DFT results

When the (311) facet of cubic IrSn$_{2}$ (Fm$\bar{3}$m, cubic) (7.7-Å-thick slab) is calculated with HSEsol (remark: doubtful: it includes the strain energy of another functional's geometry), the surface energy per unit area is 1.45 J/m². When Mg3PdAl3Ge2 (P-62m) is calculated with MACE-MPA-0 (machine-learned potential), the G$_{VRH}$ is 34.07 GPa, the VRH Young's modulus is 89.25 GPa, the C$_{11}$ is 125.7 GPa, the C$_{12}$ is 55.47 GPa, the C$_{13}$ is 58.37 GPa and the C$_{33}$ is 109.6 GPa. We ran PET-OMat-S (machine-learned potential) on the (100) facet of orthorhombic Ga$_{3}$NAsSb (Imm2, orthorhombic) (3.7-Å-thick slab) and found that its surface energy per unit area is 0.27 J/m². When a film, in (010) orientation, of PtNi$_{2}$ (with a thickness of about 11 Å) is calculated with r2SCAN meta-GGA, the total magnetic moment per atom is 0.71 μB/atom. When the (10-10) surface of Rb2NaRhCl6 (P-3m1) (18.0 Å film) is calculated with HSE06 hybrid DFT, the calculated smallest direct gap is 3.647 eV. When the (110) facet of orthorhombic LaNi$_{3}$Zn$_{2}$ (Cmcm, orthorhombic) (6.1-Å-thick slab) is calculated with vdW-DF3-opt2, the work function φ is 3.66 eV. When orthorhombic Sc$_{2}$CuS (Cmcm, orthorhombic) is calculated with HSEsol, the near-Fermi-level density of states (DOS, window half-width ≈ 0.2 eV) is 0.395 states/eV per atom. We ran r2SCAN meta-GGA on the point defect In$_\text{I}^{×}$ (site 1 of 3) in rhombohedral TlIn$_{4}$I$_{5}$ (R$\bar{3}$m, rhombohedral) (supercell of 30 atoms) and found that its average nearest-neighbor outward relaxation at the defect site is -0.313 Å and its maximum displacement of a host atom from its unrelaxed position is 0.323 Å. When the (101) facet of tetragonal Nb$_{5}$Cr$_{4}$Al (P4/mmm, tetragonal) (12.2-Å-thick slab) is calculated with DFT (PBEsol), the work function φ is 4.01 eV. We ran HSE06 hybrid DFT on the point defect Si$_\text{Ga}$ (4-fold site) in monoclinic Ga$_{2}$Al$_{4}$N$_{3}$P$_{3}$ (Cm, monoclinic) (1 out of 4) (remark: doubtful: it includes the strain energy of another functional's geometry) and found that its ΔE$_{sub}$ is 0.83 eV. When the (010) facet of orthorhombic YNiGa (Pnma, orthorhombic) (6.4-Å-thick slab) is calculated with HSE06 hybrid DFT, the work function φ is 3.89 eV. We ran r²SCAN+rVV10 on rhombohedral BaMnS$_{2}$O$_{8}$ (R$\bar{3}$, rhombohedral) and found that its maximum atom-resolved spin moment is 4.478 μB. We ran HSE12 on a neutral S vacancy (site 5 of 6) in CdZn5S6 (Cm) (24-atom cell) and found that its calculated largest gap near E$_{F}$ is 2.542 eV and its calculated HOMO-LUMO gap is 2.542 eV. We ran DFT (PBEsol) on the point defect H$_\text{i}^{×}$ in tetragonal La$_{2}$Rh$_{3}$AuGa$_{4}$ (P$\bar{4}$m2, tetragonal) (30-atom supercell, referenced to the pure elements) and found that its defect formation energy is -0.15 eV. When the (11-20) surface of BaSbAs (P3m1) (14.4 Å film) is calculated with DFT-LDA, the work function φ is 3.69 eV. We ran BEEF-vdW on the point defect Al$_\text{Zn}$ in tetragonal AgZn$_{2}$Ga (P4/mmm, tetragonal) (1 out of 16) (remark: doubtful: it includes the strain energy of another functional's geometry) and found that its ΔE$_{sub}$ is 0.17 eV. When a neutral Te vacancy (next to 4 Cd) in Cd3Hg2Se2Te3 (Cm) (30-atom cell) is calculated with GW (G0W0 from r²SCAN), the calculated largest gap near E$_{F}$ is 1.343 eV and the calculated HOMO-LUMO gap is 1.343 eV. When the point defect Sb$_\text{In}$ in L12 Ni$_{3}$In (1 out of 8) is calculated with HSE06 hybrid DFT (remark: doubtful: the average over energy may be far from the value at the Fermi level itself, and can even change the other way), the spin polarisation in the vicinity of the Fermi level is -6.31 %. We ran optB88-vdW on a film, in (110) orientation, of Ba$_{2}$SrZn (~8 Å thick, outermost Ba replaced by Ca) and found that its work function φ is 1.61 eV. We ran HSE06 hybrid DFT on the (010) facet of orthorhombic SrAg$_{2}$GaSn (Imm2, orthorhombic) (4.5-Å-thick slab) and found that its near-Fermi-level density of states (DOS, window half-width ≈ 0.2 eV) is 0.441 states/eV per atom. When the (100) surface of In2AlAs2Sb (I-4m2) (10.8 Å film) is calculated with HSE06 hybrid DFT, the electron affinity is 3.98 eV. When the (001) facet of tetragonal Ni$_{8}$Te (I4/mmm, tetragonal) (5.4-Å-thick slab) is calculated with DFT (PBEsol), the near-Fermi-level density of states (DOS, window half-width ≈ 0.2 eV) is 1.567 states/eV per atom, the spin polarisation in the vicinity of the Fermi level is -58.52 % and the maximum atom-resolved spin moment is 0.544 μB. We ran r2SCAN meta-GGA on the (001) facet of monoclinic CoCu$_{3}$Sn$_{6}$ (P2$_{1}$/c, monoclinic) (18.2-Å-thick slab) and found that its surface energy per unit area is 0.78 J/m². We ran r2SCAN meta-GGA on the point defect V$_\text{La}^{×}$ (15-fold site) in monoclinic La$_{3}$GaO (C2/m, monoclinic) (30-atom supercell, referenced to the pure elements) and found that its defect formation energy is 2.37 eV. When a two-dimensional crystal of monoclinic RhPoAt (C2/m, monoclinic) (thickness of 2 layers) is calculated with N12-SX, the calculated E$_{g}$ is 0.91 eV. When Sb substituting for Se (next to 3 Mg and 1 Zn) in Mg2CdZn2Se5 (Imm2) (10% Sb) is calculated with DFT (PBEsol), the calculated largest gap near E$_{F}$ is 0.589 eV and the calculated HOMO-LUMO gap is 0.000 eV. We ran r2SCAN meta-GGA on tetragonal Ba$_{2}$Au (I4/mcm, tetragonal) and found that its mean atomic volume is 41.1 A^3/atom. We ran PET-OMat-S (machine-learned potential) on Fe substituting for Si in Cu2HgSiSe4 (Pmn21) (1 in 4) and found that its ΔE$_{sub}$ is 0.99 eV. We ran r2SCAN meta-GGA on Ta3NbSe8 (P-3m1) and found that its calculated E$_{g}$ is 0.00 eV. We ran mBEEF on the point defect V$_\text{C}^{×}$ in trigonal HfZrC (P3m1, trigonal) (27-atom supercell, referenced to the pure elements) (remark: doubtful: it includes the strain energy of another functional's geometry) and found that its defect formation energy is 2.83 eV. When a film, in (100) orientation, of Ba$_{2}$MgF$_{6}$ (about 8 Å thick, orientation given in the ordered crystal's axes, with hydrogen in place of the outermost fluorine) is calculated with HISS, the calculated smallest direct gap is 4.862 eV. When the point defect H$_\text{i}^{×}$ in cubic Nb$_{3}$Pd (Pm$\bar{3}$n, cubic) (Nb-rich environment, 32 atoms per supercell) is calculated with r2SCAN meta-GGA, the defect formation energy is -0.08 eV.